First-principles data

clean TiN(100) surface, reaction [C2H5O]* + MoOCl4 → Cl* + [C2H5O]MoOCl3 at a full inhibitor layer of ethanol (bound by EtOH → C2H5O* + ½ H2; 6.7 per nm²), 1.78 nm² cell, gas at 10 Pa / transition-state theory on rev-vdW-DF2//r2SCAN+rVV10 (remark: not checked against measurements; each molecule is taken to wait as the bound ion; from a constrained structure, not a true saddle; with estimated vibrations) / log10 of the reaction probability at 400 °C: -13.2